Calculated properties

[ωB97X-D3(BJ)] gaseous RuMe3, name: trimethylruthenium: zero-point vibrational energy (ZPVE) = 2.905 eV
[ωB97X-D3(BJ)] gaseous AlCl2(OH), name: dichloro(hydroxo)aluminium: zero-point vibrational energy (ZPVE) = 0.467 eV, lowest harmonic vibrational wavenumber = 152 1/cm, highest harmonic frequency = 3958 1/cm
[ωB97X-D3(BJ)] gaseous SnOI2⁺, doublet, cation of: diiodooxotin: zero-point vibrational energy (ZPVE) = 0.090 eV
[ωB97X-D3(BJ)] gaseous Rh(C5Me5)(CO)2⁺, doublet, cation of: dicarbonyl(pentamethylcyclopentadienyl)rhodium: zero-point vibrational energy (ZPVE) = 6.550 eV
[ωB97X-D3(BJ)] gaseous GeMe3(OSiH3), name: trimethyl(siloxy)germane: zero-point vibrational energy (ZPVE) = 3.820 eV
[ωB97X-D3(BJ)] gaseous IrOF2, name: difluorooxoiridium: zero-point vibrational energy (ZPVE) = 0.188 eV
[ωB97X-D3(BJ)] gaseous ZrF4(NHMe2), name: (dimethylamine)tetrafluorozirconium: zero-point vibrational energy (ZPVE) = 2.840 eV
[ωB97X-D3(BJ)] gaseous WO(NMe2)2⁻, doublet, anion of: bis(dimethylamido)oxotungsten: zero-point vibrational energy (ZPVE) = 4.479 eV